According to PBE0-D3(BJ) on r2SCAN+rVV10 geometries, the reaction Si-H + NH3 → Si-NH2 + H2 of one molecule with one Si-H bond in silicon-rich hydrogenated amorphous silicon nitride (SiN:H) with 13% H (modelled as Si52N56H16) (at one 1.49 Å bond picked for a low product, with the attacked Si bonded to 1 H, 2 N and 1 Si, and the leaving H to 1 Si) (remark: not checked against measurements; the glass is a bond-switching model) has an encounter complex energy relative to the infinitely separated molecule and glass of -0.51 eV.
According to r2SCAN on r2SCAN+rVV10 geometries, the reaction Si-O + HBr → Si-Br + H-O of one molecule with one Si-O bond in x = 1.75 composition of a-SiOₓ modeled by Si40O70 (single bond of length 1.63 Å chosen for a low saddle-point energy, nearest neighbours 3 O and 1 Si for the attacked Si and 2 Si for the leaving O, angle at the latter 129°) (remark: not checked against measurements; the glass is a bond-switching model) has an encounter complex energy relative to the infinitely separated molecule and glass of -0.11 eV.
According to rev-vdW-DF2 on r2SCAN+rVV10 geometries, the reaction Si-O + H2S → Si-SH + H-O of one molecule with one Si-O bond in p-OSG (SiCOH) with 2 CH3 per 3 Si (cell composition Si27C18O45H54) (single typical site: bond length 1.63 Å, Si under attack with 3 O and 1 C neighbors, departing O with 2 Si neighbors and a bond angle of 143°) (remark: not checked against measurements; the glass is a bond-switching model) has an encounter complex energy relative to the infinitely separated molecule and glass of -0.34 eV.
At the r2SCAN on r2SCAN+rVV10 geometries level, the reaction Si-H + HBr → Si-Br + H2 of one molecule with one Si-H bond in a-SiC:H with 42 at.% H (modeled as Si40C44H60) (one representative 1.49 Å bond, attacked Si coordinated by 2 H and 2 C, leaving H by 1 Si) (remark: not checked against measurements; the glass is a bond-switching model) shows an encounter complex energy relative to the infinitely separated molecule and glass of 0.75 eV.
At the r2SCAN on r2SCAN+rVV10 geometries level, the reaction Si-Si + CH3OH → Si-OCH3 + H-Si of one molecule with one Si-Si bond in amorphous H12Si108 (a-Si:H, 10 at.% H) (for cleavage of one 2.47 Å bond selected for a low saddle-point energy, between the attacked Si (bonded to 4 Si) and the leaving Si (bonded to 4 Si, at 102°, 104° and 135° to the bond)) (remark: not checked against measurements; a learned potential made the glass; other bonds change too; some cells of the glass have a lower form) shows an encounter complex energy relative to the infinitely separated molecule and glass of -0.05 eV.